PBE gives Ti2SrBaO6 (I4mm) a computed largest gap near E_F of 1.805 eV and a computed gap between the highest occupied and lowest unoccupied levels of 1.805 eV. In the lab, Ba0.5Sr0.5TiO3 (alloy, Pm-3m) shows an optical gap of 3.2 eV (film, spin-coated at 8000 rpm on Si(100), annealed 850 C, reflectance Tauc plot).
PBEsol gives TiHfGe2(010) surface (Amm2) (t_film = 7.7 Å) a workfunction of 3.93 eV.